OFR2 gives Ag incorporated on the Pd sublattice (site 2 of 3) in Ba2Pd4As3Bi in C222, No. 21 (1 in 12) (remark: doubtful: it includes the strain energy of another functional's geometry) a substitution energy E_sub of 0.53 eV.
hybrid DFT (HSE06) gives the (1 1 0) facet of La2CoPtGe4 in Amm2, No. 38 (6.1 Å film) a DOS near EF (about ±0.2 eV) of 0.300 states/eV per atom.
hybrid DFT (HSE06) predicts that a neutral Hf antisite on the Zr site (15-fold site) in Hf3Zr7Ga3Sb3 in P-62m, No. 189 (32-atom cell, from the pure elements) (remark: doubtful: it includes the strain energy of another functional's geometry) has an E_f of 0.30 eV.
TASK predicts that ordered Al0.25In0.5Ga0.25Te0.25Se0.25S0.5 in Pm, No. 6 has a conduction-band effective mass of 0.36 m_e.